Simulation summary

Formula & Symmetry & Case & Theory & Wavenumber of the lowest-lying optical phonon at the Brillouin zone centre (negative if imaginary) [cm^-1] \\
\hline
GaInO6Sc2 & P-3m1, No. 164 & - & PBE & 61.71 \\
MgZn2HgSe4 & Pmm2 & +0.5% biaxial strain in the (001) plane & MACE-MPA-0 (machine-learned potential) & 30.38 \\
Al4AsP3 & Amm2, No. 38 & - & SevenNet-l3i5 (machine-learned potential) & 86.47 \\
β-ClHfN & - & - & PBE+D3(BJ) & 106.8 \\
AgLi2Sb & Cmcm, No. 63 & +0.8% equibiaxial strain in (001) & PBE & 26.35 \\
wurtzite InN & P6_3mc, No. 186 & +3% equibiaxial strain in (0001) & PBEsol & 89.74 \\
BrClLi6O2 & P4/mmm, No. 123 & ε = +3.6% along [001], all other strain components zero & MACE-MPA-0 (machine-learned potential) & 90.74 \\
LaInAs & I41md & - & PET-OMat-S (machine-learned potential) & 40.50 \\